Within DFT-r2SCAN, orthorhombic ruthenium nitride RuN2 in Pnnm is found to have an average DOS within approximately ±0.2 eV of the Fermi level of 0.366 states/eV per atom. Within DFT-HSE06, hexagonal Ti-Rh-Al compound TiRhAl in P63/mmc is found to have an average DOS within approximately ±0.2 eV of the Fermi level of 0.494 states/eV per atom.